HfMoFe4 in F-43m, #216, scandium incorporated on the hafnium sublattice (Sc_Hf), 1 in every 4 substituted; optB88-vdW (remark: doubtful: it includes the strain energy of another functional's geometry); substitution energy E_sub 0.19 eV
Ca2Ga2O5 in Ima2, #46, phosphorus incorporated on the oxygen sublattice (P_O) (6-fold site), 1 in every 20 substituted; DFT-r2SCAN; substitution energy E_sub 7.17 eV